DFT results

Crystal & Symmetry & System & Method & Remark & Result \\
\hline
oxygen interstitial close to the amorphous HfO$_{2}$/amorphous SiO$_{2}$ interface & - & 3.4 Å from interface 2 in a-HfO$_{2}$, bonded to 2 O for q = +2 and to 4 Hf for q = -2, E$_{F}$ at the VBM of a-HfO$_{2}$, relative to O$_{2}$ molecules & HISS & one site in one model; not converged with the cell's size; its depth differs with its charge; not checked against measurements & formation energy (charge +2) -1.40 eV \\
pristine ($\bar{1}$11) facet of m-HfO$_{2}$ & - & C atom (in C6H4N3; bonded to H and 2 C; one of 4 alike) of reacted benzotriazole (split into C6H4N3 (on Hf) and H (on O)), surface coverage 0.76 nm⁻² & PBEsol ΔSCF on r²SCAN+rVV10 geometries & its lab check passed, but had no case like this; other products may be lower & core-level C 1s binding energy (from the vacuum level of the adsorbate-free surface, calibrated to one measured line) 289.81 eV \\
(0001) surface of 4H-SiC with every top-layer Si atom terminated by a single OH & - & C atom (bonded to 3 H and C; one of 2 alike) of intact adsorbed AlMe2(OiPr), surface coverage 1.02 nm⁻² & HSE06 ΔSCF on r²SCAN+rVV10 geometries & not checked against measurements; an idealized termination & core-level C 1s binding-energy shift (relative to C bonded to 3 H and C in gaseous AlMe2(OiPr)) -0.83 eV \\
gas-phase reaction of the precursor Rh(acac)(cod) with the co-reactant CH$_{3}$CH$_{2}$I, giving Rh(C$_{2}$H$_{5}$)(acac)(cod)I by oxidative addition & - & acac: acetylacetonate, cod: 1,5-cyclooctadiene & PW6B95-D3(BJ)//ωB97X-D3(BJ) & the same calculation in ωB97M-V missed its lab check on activation energies; backside and radical paths weren't searched & activation enthalpy at 298 K (from separated reactants, singlet path) 126.0 kJ/mol \\
h-BN & P63/mmc & B on N's site next to Be on B's site, at the measured lattice, charge +3, atom: B with 3 N at 1.50 to 1.54 Å and 1 Be at 2.00 Å, part of the defect & r²SCAN ΔSCF & such values missed their lab check, which had only other elements; less sure, as charge may have moved towards the hole & core-level B 1s binding-energy shift (relative to the perfect crystal) 4.67 eV; final-state (screening) part of the B 1s shift (relative to the perfect crystal) -0.76 eV \\
HfZrO$_{4}$ & No. 7 & $\mathrm{C_{O}}$ defect, O site, CN = 2 Hf + 2 Zr, ⟨d⟩ = 2.19 Å, M = 0 μB (q = +2) and 1 μB (q = +1), metastable geometry for q = +1 & HSE06 & it has rearranged away from the named sites; one charge is never the lowest (negative U); such energies were too low in their lab check & vertical emission energy if radiative (electron capture at charge +2) 0.23 eV; vertical photoionization energy (electron release from charge +1) 2.32 eV \\
Hf(HF)(NH)F3* formation from Hf(NH2)F4* on Hf/N-terminated HfN(100) & - & - & harmonic transition-state theory on RPBE//rev-vdW-DF2 & - & log10 of the forward rate constant in s⁻¹ (200 °C) -12.5; log10 of the forward rate constant in s⁻¹ (300 °C) -7.9; log10 of the forward rate constant in s⁻¹ (400 °C) -4.7; log10 of the backward rate constant in s⁻¹ (300 °C) 11.7 \\
amorphous Ga-Zn-O with Ga:Zn = 1:5 & - & Zn atom (with a share of the trapped electrons; neighbours O at 1.92 and 2.07 Å; nearest metal Zn at 2.42 Å; 2.49 Å from the defect) at interstitial H (charge -1; as a hydroxyl; nearest metals Zn at 2.5 Å, Zn at 2.5 Å, Zn at 2.6 Å, Zn at 2.6 Å and Zn at 2.9 Å) & r2SCAN & such values missed their lab check; a learned potential made the glass; it may ionize in a larger cell; metals trap two of the electrons, and in HSE06 such forms are almost never as stable as charge +1; includes a lasting rearrangement of the glass & quadrupole coupling C_Q of ⁶⁷Zn 36.9 MHz; field-gradient asymmetry η 0.61 \\
amorphous In-Ga-Zn-O (In:Ga:Zn = 4:1:1) & - & O atom (bonded to 2 In and 2 Zn; 2.21 Å from the defect) at interstitial H (charge -1; as a hydroxyl; nearest metals Zn at 2.3 Å, In at 2.6 Å, In at 2.6 Å, Zn at 2.9 Å and In at 3.0 Å) & r2SCAN & such values missed their lab check; a learned potential made the glass; it may ionize in a larger cell; metals trap two of the electrons, and in HSE06 such forms are almost never as stable as charge +1 & quadrupole coupling C_Q of ¹⁷O 1.66 MHz; field-gradient asymmetry η 0.53 \\
Ta(cyclo[CCHCHCHCH])Cp adsorbed on N-terminated ε-TaN(10-11) & - & - & RPBE//rev-vdW-DF2 & the same calculation in rev-vdW-DF2 missed its lab check; an adsorbate's ring lies on the surface, and has nearly left its metal & formation energy (against Ta(s), CH4(g) and H2(g)) 11.04 eV \\
2H-stacked WSe$_{2}$ (P63/mmc) in which ruthenium substitutes for 4.17% of the tungsten atoms (impurity density 6.7×10²⁰ cm⁻³) & - & layered bulk, q = 0 dopants in a periodic supercell, cell fixed at the host r2SCAN+rVV10 lattice, dopant site mm2, spin-orbit coupling not included & r²SCAN on r²SCAN+rVV10 geometries & not checked against measurements; another form is close in energy, and other methods may prefer it; one dopant per cell can't show mixed charge states & number of free carriers per dopant in the host's bands 0.00 \\
amorphous In-Ga-Zn-O (In:Ga:Zn = 1:2:1) & - & In atom (bonded to 5 O; 2.00 Å from the defect) at an O vacancy (charge +2; the missing O was bonded to 1 In and 2 Zn; nearest metals Zn at 2.0 Å, In at 2.0 Å, Zn at 2.1 Å, Ga at 3.5 Å and In at 3.7 Å) & r2SCAN & such values missed their lab check, which had only other elements; a learned potential made the glass; includes a lasting rearrangement of the glass; the sign means little, as η is near 1 & quadrupole coupling C_Q of ¹¹⁵In -307 MHz; field-gradient asymmetry η 0.90 \\
cubic Y$_{2}$O$_{3}$ & - & nearest-neighbor $\mathrm{H_{i}}$–$\mathrm{O_{i}}$ pair, charge -1, C1 symmetry, local vibrational mode: the 2nd highest of 5, a bend or wag of H across its bond to O & PBEsol at r²SCAN's lattice & - & harmonic wavenumber 1709 cm-1 \\
the reaction Co(CH2CHCH2)(CO)3* → Co(CH2CHCH)(CO)3* + H* on Co/Si-terminated CoSi(100) precovered with 6.4 Cl per nm² & - & 1.56 nm² cell & harmonic transition-state theory on rev-vdW-DF2 & this method missed its lab check on clean surfaces' barriers; the surface itself rearranges; the layer rearranges into a higher form than its reference, and a lower one may exist; the barrier may be too high, as the path starts above the reactants' lowest state; may be too fast, as any rise to the separated fragments isn't counted & log10 of the forward rate constant in s⁻¹ (200 °C) 7.6; log10 of the forward rate constant in s⁻¹ (300 °C) 8.9; log10 of the forward rate constant in s⁻¹ (400 °C) 9.8 \\
amorphous In-Ga-O with In:Ga = 2:1 & - & In atom (bonded to 6 O; 3.02 Å from the defect) at an O vacancy holding two H (charge 0; as two H on metals; the missing O was bonded to 1 In and 2 Ga; nearest metals Ga at 1.9 Å, Ga at 2.0 Å, In at 2.5 Å, In at 3.1 Å and In at 3.3 Å) & r2SCAN & not checked against measurements; a learned potential made the glass; with the core hole its sign may differ & initial-state In 1s binding-energy shift (relative to its element's mean in the defect-free film) 0.18 eV; initial-state In 1s binding-energy shift (relative to the same atom without the defect) 0.29 eV \\
bare Rh(111) & - & N atom (bonded to 2 C and Hf) of intact adsorbed HfCp(NMe2)3, coverage 1.01 per nm² & r²SCAN ΔSCF on r²SCAN+rVV10 geometries & its lab check passed, but had no case like this; partly dissociated, with a bond stretched by over 18%; the hole is probably overscreened in this small cell; a charge-transfer final state, so the main line may lie higher & core-level N 1s binding energy (from the Fermi level, calibrated to one measured line) 398.09 eV \\
orthorhombic-phase Hf$_{0.5}$Zr$_{0.5}$O$_{2}$ with TiN(111) top and bottom electrodes and 5.6 O atoms added per nm² & - & Hf atom (bonded to 6 O at 2.05 to 2.37 Å and 1 N at 2.09 Å; bonded to the added N; 2.8 Å into the orthorhombic Hf0.5Zr0.5O2 from the electrode's outer plane that the polarization points towards) at interstitial N (1.5 Å outside the electrode's outer plane that the polarization points towards) in a stack & r²SCAN ΔSCF & atoms' shifts narrowly missed their lab check; one small model of the interface; the oxide has a head-to-head domain wall; includes a wider rearrangement of the stack; without the defect, a final state screened by an electron from the metal, up to 1 eV under the poorly screened one; a final state screened by an electron from the metal, up to 1 eV under the poorly screened one; the frozen core made Hf's shifts 21% too large in test molecules & core-level Hf 4f binding-energy shift (relative to the same atom without the defect) -0.47 eV \\
amorphous In-Ga-Zn-O (In:Ga:Zn = 1:3:2) & - & O atom (bonded to 1 Ga and 2 Zn; 3.16 Å from the defect) at an O vacancy holding one H (charge -1; as H on metal; the missing O was bonded to 2 Ga and 1 Zn; nearest metals Ga at 1.6 Å, Zn at 1.7 Å, Ga at 1.9 Å, Ga at 2.9 Å and Zn at 3.4 Å) & r2SCAN & not checked against measurements; a learned potential made the glass; it may ionize in a larger cell; metals trap two of the electrons, and in HSE06 such forms are almost never as stable as charge +1; without the cell's charged background, about 0.2 eV higher per unit of positive charge; with the core hole its sign may differ & initial-state O 1s binding-energy shift (relative to its element's mean in the defect-free film) -0.41 eV; initial-state O 1s binding-energy shift (relative to the same atom without the defect) -0.13 eV \\
F/NH-terminated a-Si$_{3}$N$_{4}$ (4.3 F/nm², 4.3 NH/nm²) & - & etch step ClF3(g) → ClF2 (on a further N) + F (on the site's own Si), with none of the surface's bonds parted (the first reaction of ClF3 near the Si-N back bond of (*N)SiF3; once the site has reacted with 2 HF), before the step the site Si has bonds of 1.57, 1.58 and 1.58 (to F) and 1.67 Å (to N), 1.16 nm² slab cell & r²SCAN+rVV10 & one patch of a glass that a learned potential made; one site of one small amorphous model; the surface is metastable, as it has a lower form & F-Cl distance at the transition state (a bond that the reaction breaks) 2.02 Å \\
the reaction Ir(EtCp)(CO)2* → Ir(CO)2* + (EtCp)* on Ir(111) & - & - & harmonic transition-state theory on optB88-vdW//rev-vdW-DF2 & the same calculation in rev-vdW-DF2 missed its lab check on barriers; an adsorbate's ring lies on the surface, and has nearly left its metal & log10 of the forward rate constant in s⁻¹ (200 °C) 8.7; log10 of the forward rate constant in s⁻¹ (300 °C) 9.5; log10 of the forward rate constant in s⁻¹ (400 °C) 10.0 \\
the aqueous oxidation of the Ge-Si bond of Ge(GeH3)(SiH3)(OH)-SiH3 (a cluster model of SiGe) by peracetic acid & - & 3 further explicit waters, etchant at 1 mol/L, multistep oxidation & PBE0-D3(BJ)/SMD//B3LYP-D4 & this method missed its lab check & Gibbs energy of the intermediate relative to the separated reactants (with the bond whole, 25 °C) 54.2 kJ/mol; Gibbs energy of the second transition state relative to the separated reactants (Ge-O forms, Ge-Si breaks and O-O breaks, 25 °C) 59.6 kJ/mol \\
C & No. 227 & $\mathrm{Pd_{C}}$ defect, charge +1, spin 1/2, about C3v symmetry, nucleus: C with 4 C at 1.52 to 1.55 Å, 2.25 Å from the atom with the most spin, mean of 3 alike & HSE06 & - & isotropic ¹³C hyperfine coupling a 37.6 MHz; axial ¹³C hyperfine coupling b (A∥ = a + 2b) 4.29 MHz; net spin on the atom (in its Voronoi cell) 0.035 electrons; net s spin on the atom (in its PAW sphere) 0.005 electrons; net p spin on the atom (in its PAW sphere) 0.020 electrons \\
hydroxylated alpha-Al$_{2}$O$_{3}$ (0001) carrying 15.3 × 10¹⁴ bridging OH/cm² & - & band of the C-H stretch of CH bonded to two C and Ru (4 modes per cell) at the reacting site after the step O-H* + Ru(EtCp)2 → O-Ru(EtCp)* + EtCpH, 1.4 nm² surface cell & PBEsol & the product may have lower forms & mean length of the stretching bonds 1.093 Å \\
the reaction SiF* → F* + Si* on Co/Si-terminated CoSi2(110) & - & - & rev-vdW-DF2 & - & F-Si distance in the transition state (breaking bond) 1.85 Å; magnitude of the transition state's imaginary frequency (rigid slab) 114 cm-1; net Bader charge on the adsorbate in the transition state -0.11 e; zero-point correction to the forward barrier -0.04 eV \\
HfO$_{2}$/SiO$_{2}$:N/Si(001) & - & Hf atom (bonded to 5 O at 2.09 to 2.49 Å and 2 N at 2.18 to 2.19 Å; 0.1 Å into the amorphous SiO2 from the SiO2/HfO2 interface nearest the channel's upper face) in a stack & PBEsol ΔSCF on HSE06 geometries & atoms' shifts narrowly missed their lab check; one small model of the interface; a final state kept from drawing electrons into an empty level; the frozen core made Hf's shifts 21% too large in test molecules; includes this model's interface dipole & core-level Hf 4f binding-energy shift (relative to the mean line inside the amorphous HfO2) 0.39 eV; initial-state part of the Hf 4f shift (relative to the mean line inside the amorphous HfO2) 0.34 eV; final-state (screening) part of the Hf 4f shift (relative to the mean line inside the amorphous HfO2) 0.05 eV \\
InAlP2 & P-4m2 & Re on In's site & r²SCAN with HSE06 band edges & spin-orbit coupling matters here, and is left out; less sure for a partly filled d or f shell; a charge may not be stable & transition level above valence band (+2/+1) 0.27 eV; transition level below conduction band (+2/+1) 2.00 eV \\
the gas-phase protolysis WHCl5 + H2 → WH2Cl4 + HCl & - & - & transition-state theory with Eckart tunneling on ωB97M-V//ωB97X-D3(BJ) & this method missed its lab check on rates; a lower saddle may exist & log10 of the reaction probability per collision (100 °C, high-pressure limit) -15.8; log10 of the reaction probability per collision (200 °C, high-pressure limit) -13.2; log10 of the reaction probability per collision (300 °C, high-pressure limit) -11.5; log10 of the reaction probability per collision (400 °C, high-pressure limit) -10.3 \\
arsenic-doped SnO$_{2}$ (P42/mnm) with [As_Sn] = 5.7×10²⁰ cm⁻³ (2.08% of that sublattice) & - & periodic neutral impurities, r2SCAN lattice of the undoped host, spin-orbit coupling neglected & LAK on r²SCAN geometries & not checked against measurements & number of free electrons per dopant 1 \\
8-formula-unit perovskite SrZrO$_{3}$ cell containing 1 Ga in place of Zr and 1 H on interstitial sites & - & 0 K clamped monodomain response, lowest-energy atomic arrangement found, zero-stress geometry in P1, axes a$_{pc}$ ≤ b$_{pc}$ ≤ c$_{pc}$ & r²SCAN+rVV10 with PBEsol's Born charges and ε∞ & this method missed its lab check; the cell is polar, so this may be a frozen ferroelectric's response & lowest principal static permittivity 27.6; middle principal static permittivity 30.0; highest principal static permittivity 38.7 \\
amorphous In-Ga-Zn-O (In:Ga:Zn = 5:1:6) & - & O atom (bonded to 2 In and 2 Zn; 3.59 Å from the defect) (the lower in shift of 2 such) at interstitial H (charge -1; as a hydroxyl; nearest metals Zn at 2.3 Å, Zn at 2.4 Å, Zn at 2.5 Å, In at 2.5 Å and Zn at 2.8 Å) & r2SCAN & not checked against measurements; a learned potential made the glass; it may ionize in a larger cell; metals trap two of the electrons, and in HSE06 such forms are almost never as stable as charge +1; without the cell's charged background, about 0.2 eV higher per unit of positive charge; with the core hole its sign may differ & initial-state O 1s binding-energy shift (relative to its element's mean in the defect-free film) -0.13 eV; initial-state O 1s binding-energy shift (relative to the same atom without the defect) -0.17 eV \\
Si2H6 adsorbed on fluorinated β-Ga2O3(010), with 2.9 terminal F and 8.7 bridging F per nm² & - & coverage 0.73 per nm², reacted: split into SiH2F (with F from the surface, on O) and SiH4 (unbound), 1 Si-H and 1 Si-Si bonds opened and 1 Si-H bond formed & HSE06-D3//r²SCAN+rVV10 & not checked against measurements; the surface is metastable, as it has a lower form; other products may be lower & reactive adsorption energy from the gas (negative if exothermic) -1.13 eV \\
AlH3(N(CH3)3) adsorbed on Ru(0001) precovered with 1.3 hfac per nm² & - & 1.59 nm² cell, hfac: hexafluoroacetylacetonate & RPBE//rev-vdW-DF2 & the same calculation in rev-vdW-DF2 missed its lab check on clean surfaces; it may split as it lands & adsorption energy (negative if bound) -3.42 eV \\